[ωB97M-V//r2SCAN+rVV10] CuBr(s) (F-43m), etch reaction CuBr(s) + PMe3(g) → CuBr(PMe3)(g) (remark: only r2SCAN+rVV10 has a lab check's verdict): energy change of the overall reaction per etched atom = 0.19 eV
[r2SCAN ΔSCF on r2SCAN+rVV10 geometries] amorphous Al2O3 with 7.2 OH per nm², C atom (in C2H6In; bonded to 3 H and In; C-In 2.15 Å) of the adsorbed product of the step O-H* + InMe3 → O-InMe2* + CH4, coverage 0.90 per nm² (remark: its lab check passed, but had no case like this; one small patch, and a learned potential made the glass; the surface is metastable, as it has a lower form; the product may have lower forms): C 1s BE (vs. E_vac of the adsorbate-free surface, one-point calibration to experiment) = 289.50 eV
[ωB97M-V//r2SCAN+rVV10 with a CCSD(T) cluster correction] Ge(111) with one H atom bonded to every first-layer Ge atom, reaction Ge-H* + InMe3 → Ge-InMe2* + CH4 (ligand exchange on a hydrogen-ended surface), 1.25 nm² simulation cell (remark: not checked against measurements): Ea from the adsorbed state = 1.14 eV, transition-state energy relative to the separated reactants = 0.68 eV, energy barrier of the reverse surface reaction, from adsorbed products = 2.32 eV, overall reaction barrier, maximum energy rise from any state to a subsequent state, including product desorption = 1.14 eV
[r2SCAN on HSE06 geometries] silicon, silver–hydrogen complex (Ag_Si–Hᵢ), charge 0, spin 1, about C3v symmetry, nucleus: Si with 4 Si at 2.35 to 2.36 Å, 5.8 Å from the atom with the most spin, mean of 6 alike (remark: not fully relaxed): Voronoi spin population of the atom = 0.016 electrons
[HSE06 ΔSCF on r2SCAN geometries] amorphous multicomponent oxide with In, Ga and Zn cations in a mole ratio of 5:1:3, O atom (of a hydroxyl; neighbours Zn at 2.10 Å (which has 5 O), In at 2.16 Å (6 O), In at 2.23 Å (5 O); H at 0.977 Å; 0.98 Å from the defect) at interstitial H (charge +1; as a hydroxyl; nearest metals Zn at 2.4 Å, Zn at 2.5 Å, Zn at 2.5 Å, In at 2.6 Å and In at 2.7 Å) (remark: a learned potential made the glass; the structure isn't a minimum in HSE06; includes a lasting rearrangement of the glass; without the cell's charged background, about 0.2 eV higher per unit of positive charge): EB(O 1s) − ⟨EB(O 1s, defect-free film)⟩ = 1.68 eV
[DFT-HSE06] HfZrO4 (Pc), Sc on Hf's site next to Ti on Hf's site, polar orthorhombic phase, Hf and Zr in alternate (001) planes, charge 0, spin 1/2, about C1 symmetry, nucleus: O with 1 Ti at 1.86 Å, 1 Zr at 2.26 Å and 1 Hf at 2.41 Å, 2.4 Å from the atom with the most spin (remark: a lower, rearranged state exists): principal component of A(¹⁷O) with the smallest absolute value = 0.72 MHz, intermediate-magnitude principal value of the ¹⁷O hyperfine tensor = 1.50 MHz, largest-magnitude principal value of the ¹⁷O hyperfine tensor = -80.2 MHz, core correction A1c to the ¹⁷O Fermi-contact hyperfine coupling = 23.8 MHz
[LAK on r2SCAN geometries] amorphous multicomponent oxide with In, Ga and Zn cations in a mole ratio of 10:1:1, In atom (bonded to 5 O; 2.87 Å from the defect) at interstitial H (charge +1; as a hydroxyl; nearest metals In at 2.8 Å, Zn at 2.8 Å, In at 2.9 Å, Ga at 3.4 Å and In at 3.7 Å) (remark: such values missed their lab check, which had only other elements; a learned potential made the glass; includes a lasting rearrangement of the glass): ¹¹⁵In NMR quadrupolar coupling parameter C_Q = -269 MHz
[DFT-r2SCAN] aluminum arsenide (F4̄3m, cubic), compression ∥ [111], all other σij = 0: ΔV/V0 at a compressive strain of 0.8% = -0.5 %, ΔV/V0 at a compressive strain of 2% = -1.2 %, ΔV/V0 at a compressive strain of 4% = -2.4 %, ΔV/V0 at a compressive strain of 6% = -3.5 %, ΔV/V0 at a compressive strain of 8% = -4.6 %, ΔV/V0 at a compressive strain of 10% = -5.7 %
[RPBE//rev-vdW-DF2] reaction HCl* → Cl* + H* on Ru/Si-terminated CsCl-type RuSi(110) precovered with 8.2 Cl per nm², periodic surface cell of 0.97 square nanometres (remark: the layer has a lower arrangement that the search missed; the surface itself rearranges; the layer rearranges into a higher form than its reference, and a lower one may exist; the search may have missed a lower arrangement of the layer; it binds differently on the clean surface): change in transition-state energy from the clean surface, with both energies relative to the gas = 0.84 eV
[HSE06 ΔSCF on r2SCAN+rVV10 geometries] α-cristobalite SiO₂(101) with 4.9 Q³ silanols/nm², In atom (in CH5InN; bonded to N and C, and to 2 O of the surface) of the adsorbed product of the step O-InMe2* + NH3 → O-InMe(NH2)* + CH4 (earlier: InMe3 binds at O-H and loses Me as CH4), 0.61 nm⁻² coverage (remark: its lab check passed, but had no case like this; its calibration, in a metal, may not carry over; the product may have lower forms): In 3d5/2 BE (vs. E_vac of the adsorbate-free surface, one-point calibration to experiment) = 451.20 eV
[r2SCAN+rVV10] monolayer ZrOI₂ in the NbOI₂ structure, initialized with a polar distortion and relaxed (remark: not checked against measurements; it has no polar well): VB edge position at Γ relative to E_vac on the upper side = -5.955 eV, Γ-valley conduction band edge Ec relative to the vacuum level on the upper side = -4.670 eV
[HSE06//r2SCAN+rVV10] β-Si3N4(0001) with 6.0 NH2 and 6.0 NH per nm², after adsorbing 5.3 HF per nm², reaction HF(g) → HF(surface, split or whole), 1.50 nm² cell (remark: not checked against measurements): mean energy change of the reaction on going from zero to this coverage = -1.12 eV, coverage-averaged reaction energy, 4.0 nm⁻² → this coverage = -1.36 eV
[DFT-HSE06] zirconium silicate (I4₁/amd, tetragonal), fluorine–yttrium complex (FO–YZr), charge +1, spin 1/2, about C1 symmetry, nucleus: Si with 4 O at 1.60 to 1.67 Å, 1.67 Å from the atom with the most spin (remark: the isotropic part lacks core polarization): smallest-magnitude principal value of the ²⁹Si hyperfine tensor = 20.5 MHz, middle principal silicon-29 HFC value by magnitude = 22.1 MHz, largest-magnitude principal value of the ²⁹Si hyperfine tensor = 23.3 MHz
[DFT-r2SCAN] AlAs (F-43m) with Mg on 6.25% of the Al sites (1.4×10²¹ cm⁻³), periodic array of neutral dopants, at the undoped r2SCAN lattice, no spin-orbit coupling (remark: not checked against measurements): carrier group velocity at the Fermi surface divided by that of the pristine host band, corrected for the array's zone folding = 0.92, unfolded spectral weight at the Fermi level = 76 %, Mg-derived fraction of the band at the Fermi level EF = 1.6 %, projected weight of the undoped band on the atom to be replaced, at the Fermi surface = 1.1 %
[HSE06 on r2SCAN geometries] amorphous multicomponent oxide with In, Ga and Zn cations in a mole ratio of 2:3:1, O atom (bonded to 2 Ga and 1 Zn; 3.11 Å from the defect) at interstitial H (charge +1; as a hydroxyl; nearest metals Ga at 2.4 Å, In at 2.5 Å, Ga at 2.5 Å, Ga at 2.8 Å and Ga at 3.0 Å) (remark: such values missed their lab check; a learned potential made the glass; includes a lasting rearrangement of the glass): ¹⁷O quadrupole coupling constant (C_Q) = 4.04 MHz
[ωB97M-V//ωB97X-D3(BJ)] the gas-phase dissociation PH2(hmds)⁻ (in loosely held pieces) → PH(hmds)⁻ + H, hmds: bis(trimethylsilyl)amido (remark: not checked against measurements; the ion is at best metastable): dissociation energy at 0 K = 1.58 eV
[PBEsol on HSE06 geometries] polar-face SiO₂/4H-SiC interface model 4, regular C-C bond with added F (charge -1; 0.2 Å into the 4H-SiC from the interface at the Si face (0001) of 4H-SiC; nearest its centre are H at 0.7 Å, C at 0.9 Å and C at 1.7 Å) in a stack (remark: atoms' shifts narrowly missed their lab check; one small model of the interface; the passivant doesn't stay bonded at the defect): change in initial-state O 1s binding energy caused by the defect at one atom 4.8 Å from its centre = -1.22 eV
[transition-state theory on rev-vdW-DF2 with r2SCAN+rVV10's prefactor] single Cu adatom on the bare anatase TiO₂(101) surface (remark: the same calculation in r2SCAN+rVV10 missed its lab check on barriers): hop frequency per pathway in the easiest direction at 25 °C = 1.3e-05 s⁻¹, hop frequency per pathway in the easiest direction at 100 °C = 0.037 s⁻¹, hop frequency per pathway in the easiest direction at 250 °C = 330 s⁻¹, hop frequency per pathway in the easiest direction at 400 °C = 52000 s⁻¹
[r2SCAN with half a core hole] amorphous In-Ga-Zn oxide (In:Ga:Zn = 3:2:1), O atom (of a hydroxyl; neighbours Ga at 1.86 Å (which has 4 O), In at 2.19 Å (6 O); H at 0.995 Å; 1.0 Å from the defect) at interstitial H (charge +1; as a hydroxyl; nearest metals Ga at 2.5 Å, In at 2.7 Å, Zn at 2.8 Å, Ga at 3.1 Å and In at 3.1 Å), 1 eV broadening, energy scale calibrated to ZnO's measured peak (remark: not checked against measurements; a learned potential made the glass; includes a lasting rearrangement of the glass): O K-edge absorption cross section at the 1st of 3 peaks = 0.98 Mb, oxygen K-edge photoabsorption cross section at peak 2 of 3 = 1.28 Mb, O K-edge absorption cross section at the 3rd of 3 peaks = 1.08 Mb
[HSE06-D3(BJ)//r2SCAN+rVV10] otherwise H-covered Ge(001)-2×1, reaction Ge2H6(g) → GeH3* + GeH3* (dissociative adsorption; GeH3 goes to the Ge atom and GeH3 to the Sn atom) at neighbouring atoms of two dimers in one row (bare Ge and bare Sn), 2.56 nm² cell (remark: not checked against measurements): reactant adsorption energy (negative if bound) = -0.72 eV, reaction energy with the separated reactants as the zero of energy, to the product = -2.28 eV
[r2SCAN molecular dynamics] F/Mo(110) at a coverage of 4.8 atoms/nm², recoil ejection of MoF from the surface, 9.81 eV outward recoil normal to the surface applied to all of MoF including shared ligands, one trajectory, 10 Mo-Mo, 1 Mo-F, 2 F-Mo bonds to the surface, Mo 1.37 Å below the highest atom, A = 0.84 nm², T = 0 K: maximum restoring force on MoF = 5.12 eV/Å, height gain of the MoF at peak restoring force = 0.74 Å, outgoing polar angle θ_out of MoF at the point of escape = 46 degrees, E_trans,∥(MoF) on clearing the surface = 0.26 eV, internal (rotational + vibrational) kinetic energy of the ejected MoF as it comes clear = 0.21 eV, slab kinetic energy as MoF clears the surface = 1.23 eV
[r2SCAN+rVV10] zinc blende AlN with Li on 8.33% of the cation sites and Hf on 16.7% of the cation sites, stress-free, one quasi-random Al36Hf8Li4N48 cell (remark: the same calculation in HSE06 missed its lab check): theoretical energy band gap (counting any defect levels) = 0.94 eV
[PBEsol on HSE06 geometries] 4H-SiC (P63mc), interstitial Mo, 4H polytype, charge +2, spin 1, about Cs symmetry, nucleus: C with 4 Si at 1.85 to 2.04 Å and 1 Mo at 2.17 Å, 2.17 Å from the atom with the most spin, mean of 2 alike (remark: the ground state is unsure): A_iso(¹³C) = 0.00 MHz, axial component b of the carbon-13 hyperfine tensor (A∥ = a + 2b) = 4.39 MHz, Voronoi spin population of the atom = 0.108 electrons
[ωB97X-D3(BJ)] gas-phase ligand exchange MoO2(acac)2 + SiH(CH3)3 → MoH(O)2(acac) + Si(CH3)3(OC(CH3)(CHC(CH3)(O))), acac: acetylacetonate: 298 K reaction entropy at 1 bar = 44.9 J/(mol K), zero-point energy correction to the reaction enthalpy = -2.3 kJ/mol